DFT results

Q: What does DFT-PBE give for Ta₂TiVC₄ (C2/m, no. 12) (+2.4% [010] uniaxial strain, lateral dimensions fixed)?
A: The electronic density of states near the Fermi level (within about 0.2 eV) is 0.441 states/eV per atom, the elastic strain energy is 10.33 meV/atom and the uniaxial stress σ (positive in tension) is 12.77 GPa.